Simulation summary

Within GGA-PBEsol, Ti_Nb in Nb1 Pt2 Si3 in Pmc2₁ (1 in every 4 substituted) is found to have a substitution energy of 0.1 eV.

Within LDA, Bi_Pb in In4 Pb1 Sn3 in I-42m (1 in every 4 substituted) (remark: doubtful: it includes the strain energy of another functional's geometry) is found to have a substitution energy of -0.2 eV.

S_Br in As1 Br2 Rb1 Sn2 in P-6m2 (1 in every 8 substituted) was studied in GGA-PBE (remark: doubtful), where its substitution energy equals 1.0 eV.

Sb_Ge (4-fold site) in ordered Sn₁.₅Ge₁.₅N₄ in Imm2 (1 in every 6 substituted) was studied in GGA-PBE (remark: doubtful: it includes the strain energy of another functional's geometry), where its substitution energy equals 1.2 eV.

Within PET-OMat-S (machine-learned potential), Bi_Cd in ordered Cd₀.₅Zn₀.₅Te in P3m1 (1 in every 9 substituted) is found to have a substitution energy of 1.6 eV.

Within SevenNet-0 (machine-learned potential), Sr_Th (14-fold site) in Al2 Th3 in P4/mbm (1 in every 18 substituted) (remark: doubtful: it relaxed to a cell whose proportions differ from the given one's by over 8%) is found to have a substitution energy of 0.7 eV.

Within GGA-PBE, Ga_Ge in Ca1 Ge1 Hg1 Se3 in P-6 (1 in every 6 substituted) is found to have a substitution energy of -0.7 eV.

Te substituting for P in Na2Re2AsP in P4mm (under +3% of biaxial strain in the (001) plane, 1 in 4) was studied in GGA-PBE, where its substitution energy equals 1.1 eV.

W_Mo in Mo1 Nb1 Te4 in P-6m2 (1 in every 4 substituted) was studied in MACE-MPA-0 (machine-learned potential) (remark: doubtful: it includes the strain energy of another functional's geometry), where its substitution energy equals 0.7 eV.

Within MS2, Pb_Sb (next to 3 S and 3 Te) in Ge1 S2 Sb2 Te2 in R3m (1 in every 8 substituted) (remark: doubtful: it includes the strain energy of another functional's geometry) is found to have a substitution energy of -0.5 eV.

Cd_Ga in B20 PtGa (1 in every 16 substituted) was studied in r²SCAN (remark: doubtful: it includes the strain energy of another functional's geometry), where its substitution energy equals 1.0 eV.

Tl_Cd in Al1 Cd1 In1 O4 in Imma (1 in every 4 substituted) was studied in SevenNet-0 (machine-learned potential), where its substitution energy equals 1.3 eV.

Si substituting for Ga in In3GaSe3S in P3m1 (1 in 4) was studied in r2SCAN+D3(BJ), where its substitution energy equals 1.9 eV.

F_O in Bi1 Cu1 O1 Te1 in P4/nmm (1 in every 8 substituted) was studied in GGA-PBE, where its substitution energy equals -0.2 eV.

Within PET-OMAD-S (machine-learned potential), W_Ta in C2 Sc1 Ta1 in R-3m (1 in every 7 substituted) is found to have a substitution energy of 1.1 eV.

Within SevenNet-l3i5 (machine-learned potential), H_O in cubic silver(I) oxide (1 in every 8 substituted) is found to have a substitution energy of 1.2 eV.

Pb_In in ordered In₀.₅Ga₀.₅Sb in P3m1 (1 in every 9 substituted) was studied in r2SCAN+rVV10 (remark: doubtful), where its substitution energy equals 1.0 eV.

Fe_Co (site 2 of 2) in Co3 Ni1 Si8 in Pmmm (1 in every 6 substituted) was studied in LDA, where its substitution energy equals 0.4 eV.

P substituting for C in HfTiCSi in Pmc21 (1 in 8) was studied in optB88-vdW (remark: doubtful: it includes the strain energy of another functional's geometry), where its substitution energy equals -1.0 eV.

Sc_Mo (site 2 of 4) in ordered MoS₀.₇₅Se₁.₂₅ in P3m1 (1 in every 12 substituted) was studied in MACE-MPA-0+D3(BJ) (machine-learned potential), where its substitution energy equals -0.7 eV.

Within LDA, In_Mo in ordered W₀.₅Mo₀.₅OS in P-6m2 (1 in every 4, with -1% equibiaxial strain parallel to (0001) in the ordered crystal's frame) (remark: doubtful: it includes the strain energy of another functional's geometry) is found to have a substitution energy of 4.2 eV.

Within GGA-PBE, Cl substituting for O in IrO2 in P42/mnm (1 in 16) (remark: doubtful: it includes the strain energy of another functional's geometry) is found to have a substitution energy of 3.0 eV.

Li substituting for Ag (site 2 of 3) in AuAg5 in P-3m1 (1 in 20) was studied in PET-OMat-S (machine-learned potential), where its substitution energy equals -0.6 eV.

Within GGA-PBE, S_I in silver iodide in I4/mmm (1-in-16 doping, with -0.8% equibiaxial strain parallel to (001)) (remark: doubtful: it includes the strain energy of another functional's geometry) is found to have a substitution energy of 1.0 eV.

Mg_Li (site 2 of 2) in ordered Li₂Ge₀.₅Si₀.₅S₃ in Cm (1 in every 12 substituted) was studied in GGA-PBE, where its substitution energy equals 0.5 eV.

Within SevenNet-0 (machine-learned potential), Ca_Y in Ga1 N2 Y1 in P-4m2 (1 in every 8 substituted) is found to have a substitution energy of 1.9 eV.

In_C in C1 Ge5 in I-4m2 (1 in every 5 substituted) was studied in r²SCAN, where its substitution energy equals -2.8 eV.

Zn_Ga in ordered Al₀.₇₅Ga₀.₂₅As in P-43m (1 in every 4 substituted) was studied in GGA-PBEsol, where its substitution energy equals 0.8 eV.

S_C (site 1 of 3) in C6 Ta5 Zr1 in P-3m1 (1 in every 24 substituted) was studied in GGA-PBEsol, where its substitution energy equals 1.2 eV.

P_N in w-boron nitride in P6₃mc (1 in every 24 substituted) was studied in GGA-PBEsol, where its substitution energy equals 6.7 eV.

Mn substituting for Sc (site 2 of 2) in ScAlO3 in R3 (1 in 8) was studied in WC (remark: doubtful: it includes the strain energy of another functional's geometry), where its substitution energy equals 5.1 eV.

Within GGA-PBEsol, Ag_Cu (site 2 of 2) in Al8 Cd1 Cu3 in Cmmm (1 in every 6 substituted) is found to have a substitution energy of 0.4 eV.